DFT results

β-Si3N4(0001) surface with 6.0 NH2/nm² and 6.0 NH/nm², reaction N-WCl4* + NH3 + NH3 → N-WCl3(NH2)* + NH3·HCl (co-reactant's ligand exchange; following N-H* + WCl5 → N-WCl4* + HCl; the grafted W is bonded to one N of the surface; one surface proton has also moved), 1.50 nm² slab cell by transition-state theory on HSE06-D3(BJ)//r²SCAN+rVV10 (remark: r2SCAN+rVV10 missed its lab check on barriers; the products lie above the transition state) → log10(k/s⁻¹) from the adsorbed state at 100 °C -2.7, log10(k/s⁻¹) from the adsorbed state at 200 °C 0.4, log10(k/s⁻¹) from the adsorbed state at 300 °C 2.5, log10(k/s⁻¹) from the adsorbed state at 400 °C 3.9
BaF2(111) slab, ligand transfer F* + AlCl(CH3)2 → CH3* + AlFCl(CH3), which hands CH3 to a top Ba atom (originally bonded to 7 F), lateral cell area of 1.48 nm² by transition-state theory on ωB97M-V//r²SCAN+rVV10 (remark: r2SCAN+rVV10 missed its lab check on barriers; a higher saddle may lie on the way; a lower path may exist; the products lie above the transition state) → log10(k/s⁻¹) from the adsorbed state at 150 °C -19.0, log10(k/s⁻¹) from the adsorbed state at 250 °C -12.8, log10(k/s⁻¹) from the adsorbed state at 350 °C -8.7
α-cristobalite SiO2(101) with 4.9 single silanols per nm², reaction Ge-O-H* + SiCl4 → Ge-O-SiCl3* + HCl (next cycle's ligand exchange; following O-H* + GeCl4 → O-GeCl3* + HCl and then O-GeCl3* + H2O → O-GeCl2(OH)* + HCl and then O-GeCl2(OH)* + H2O → O-GeCl(OH)2* + HCl and then O-GeCl(OH)2* + H2O → O-Ge(OH)3* + HCl; the grafted Ge is bonded to one O of the surface), 1.63 nm² cell by transition-state theory on r²SCAN+rVV10 (remark: this method missed its lab check on barriers; a lower path may exist) → log10(k/s⁻¹) from the adsorbed state at 300 °C 5.1, log10(k/s⁻¹) from the adsorbed state at 400 °C 6.1
bare monoclinic HfO2(-111), reaction AlMe2Cl → AlMeCl* + Me* (dissociative adsorption), 1.31 nm² cell by transition-state theory on HSE06-D3(BJ)//r²SCAN+rVV10 (remark: r2SCAN+rVV10 missed its lab check on barriers; a higher saddle may lie on the way; other bonds change too) → log10(k/s⁻¹) from the adsorbed state at 100 °C 3.0, log10(k/s⁻¹) from the adsorbed state at 200 °C 5.1, log10(k/s⁻¹) from the adsorbed state at 300 °C 6.4, log10(k/s⁻¹) from the adsorbed state at 400 °C 7.4
clean (10-10)-oriented GaN surface, reaction NH3(g) → NH2* + H* (dissociative adsorption; NH2 goes to the B atom and H to the N atom) at two bonded surface atoms (bare B and bare N), 1.32 nm² slab cell by transition-state theory on ωB97M-V//r²SCAN+rVV10 (remark: r2SCAN+rVV10 missed its lab check on barriers; a higher saddle may lie on the way; the adsorbed state is at another site) → log10(k/s⁻¹) from the adsorbed state at 700 °C 3.8, log10(k/s⁻¹) from the adsorbed state at 900 °C 5.4, log10(k/s⁻¹) from the adsorbed state at 1100 °C 6.6
GaN(0001)-(2×2) with N_ad atoms on an otherwise H-covered surface, reaction OH* + H* → H2O(g) (recombinative desorption) at an adatom and the nearest rest atom (N-H and Ga-OH), 1.05 nm² slab cell by transition-state theory on r²SCAN+rVV10 (remark: this method missed its lab check on barriers; the products lie above the transition state; the saddle may be that of another motion) → log10(k/s⁻¹) at 700 °C -0.5, log10(k/s⁻¹) at 900 °C 1.8, log10(k/s⁻¹) at 1100 °C 3.4
otherwise bare InP(110), reaction CH3* + H* → CH4(g) (recombinative desorption) at two bonded surface atoms (In-CH3 and P-H), 1.47 nm² slab cell by transition-state theory on rev-vdW-DF2//r²SCAN+rVV10 (remark: r2SCAN+rVV10 missed its lab check on barriers; a higher saddle may lie on the way) → log10(k/s⁻¹) at 400 °C 0.7, log10(k/s⁻¹) at 550 °C 3.0, log10(k/s⁻¹) at 700 °C 4.6
Ge(110) terminated with one F per outermost Ge atom, etch step (*Ge)GeF3 + Br(g) → *Ge• + GeBrF3(g) (Br• breaking the last Ge-Ge back bond; once the site has reacted with 2 F2), lateral cell area of 1.36 nm² by transition-state theory on HSE06-D3(BJ)//r²SCAN+rVV10 (remark: this method missed its lab check on barriers; semilocal DFT tends to lower or remove radicals' barriers) → log10(k/s⁻¹) from the adsorbed state at 25 °C 5.8, log10(k/s⁻¹) from the adsorbed state at 250 °C 8.6